{"formula": "H-covered Si(001)-2×1", "case": "band of the twist of SiH2 bonded to two Si (one mode per cell) at the reacting site before the step H* + H* → H2(g) (with both atoms from the first of two neighbouring top atoms that aren't dimerised (SiH-H and GeH-H); each site atom also has an outer H), 2.4 nm² cell", "xc": "PBEsol", "remark": "not checked against measurements", "IR intensity per cell from the dynamic dipole normal to the surface [km/mol]": 0.0}
{"formula": "α-cristobalite SiO2(101) with 4.9 NH2 per nm²", "case": "band of the antisymmetric N-H stretch of NH2 bonded to Hf and Si (one mode per cell) at the reacting site after the step N-H* + HfCl4 → N-HfCl3* + HCl, 1.6 nm² cell", "xc": "PBEsol", "remark": "not checked against measurements; one of several forms of this termination; the product may have lower forms", "IR intensity per cell from the dynamic dipole normal to the surface [km/mol]": 8.6}